Calculated properties

clean (-111) face of HfO<sub>2</sub> in the monoclinic phase, O atom (bonded to C, and to Hf of the surface; O-C 1.27 Å, O-surface Hf 2.20 Å) of intact adsorbed dicobalt hexacarbonyl tert-butylacetylene, surface coverage 0.76 nm⁻² / PBEsol ΔSCF on r2SCAN+rVV10 geometries (remark: not checked against measurements; at best metastable, as a reacted form is lower) / core-level O 1s binding-energy shift (relative to O bonded to C in gaseous CCTBA) -2.99 eV